Benchmark for BaCd (Pm-3m)

Lattice constant a. Calculations give 4.23 Å with r2SCAN, 4.15 Å with PBEsol and 4.26 Å with PBE. Measurements give 4.215 Å (bcc) and 4.207 Å (CsCl type).